{"formula": "2H-WS2 (P63/mmc) substitutionally doped with chlorine to 5.7×10²⁰ cm⁻³ (1.56% of the sulfur sites)", "case": "bulk layered crystal, periodic array of neutral dopants, at the undoped r2SCAN+rVV10 lattice, site symmetry m, no spin-orbit coupling", "xc": "r2SCAN on r2SCAN+rVV10 geometries", "remark": "not checked against measurements; another form is close in energy, and other methods may prefer it", "height of the conduction valley at 0.25 of the K-to-H distance above the conduction band minimum in the pristine host [eV]": 0.168, "change in the conduction valley energy at 0.25 of the K→H path relative to the band edge due to doping [eV]": 0.036}